DFT results

* rhombohedral YHf2 (No. 166): r2SCAN (remark: doubtful) Drude plasma energy (along c) 2.984 eV
* cubic CrGe (chromium monogermanide) (No. 198), (001)-plane biaxial strain: +1%: MACE-MPA-0 (machine-learned potential) lowest optical phonon at the zone centre (negative if imaginary) 106.5 cm⁻¹
* tetragonal Rb2TiBr4Cl2 (No. 139): r2SCAN highest zone-centre vibration of the computed cell 343.1 cm⁻¹, energy of mixing from Rb2TiBr6 and Rb2TiCl6 in the Fm-3m structure 2.226 meV/atom
* hexagonal MnGe (manganese monogermanide) (No. 191): HSE06 (remark: doubtful) volume 18.6 Å³ per atom
* L12 PtNi3: HSEsol (remark: doubtful: the run may have ended in a false, metastable or unconverged electronic or spin state) magnetic moment 0.78 μB per atom; vs measured: saturation moment per atom 0.38 μB (Cu3Au type (L1_2), ordered, annealed, ordered; extrapolated to 0 K)
* hexagonal VTaCN (No. 187): r2SCAN resistivity from phonons at 300 K (in the basal plane) 32.78 μΩ cm, resistivity from phonons at 300 K (along c) 14.12 μΩ cm, electron-phonon coupling constant λ 0.757, electrons' mean free path at 300 K 4.222 nm
* tetragonal Zr4Ta4CuAu3 (No. 107): r2SCAN density 12.83 g/cm³, mean distance to the nearest neighbour 2.842 Å, lattice constant a 4.875 Å, lattice constant c 18.98 Å, mean distance from the Cu site to its 14 nearest neighbours 3.064 Å
* monoclinic Mg2CoZnCu2 (No. 12): PBEsol formation energy -0.10 eV per atom
* tetragonal InGaSbN (No. 129): r2SCAN (remark: without LO-TO splitting) highest zone-center phonon 547 cm⁻¹
* cubic ordered Hf0.75Ti0.25RhAs (No. 215): rSCAN theoretical smallest direct gap 1.006 eV
* tetragonal ZrIr2Ga (No. 139): r2SCAN lowest optical phonon at the zone centre (negative if imaginary) 121.7 cm⁻¹
* trigonal Pd2CuAl3 (No. 164): r2SCAN (remark: without LO-TO splitting) highest zone-center phonon 296 cm⁻¹
* Pd2CoAu (P4/mmm): HSE06 elastic constant C13 137.1 GPa, elastic constant C33 143.3 GPa, elastic constant C44 57.90 GPa, largest spin moment on one atom 2.441 μB, Poisson's ratio (Hill average) 0.422, longitudinal speed of sound in a polycrystal 3.501 km/s
* tetragonal Zn4NiAu (No. 123), in the unit cell of Pt4NiAu: HSE06 (remark: without LO-TO splitting) highest zone-center phonon 205 cm⁻¹
* TiRhAg2 (I4/mmm), at 4.5 GPa: MACE-MPA-0 (machine-learned potential) volume 15.5 Å³ per atom
* cubic BaSrSn (No. 216): HSE12 theoretical smallest direct gap 0.867 eV, hole mass (harmonic mean over directions) 0.549 m_e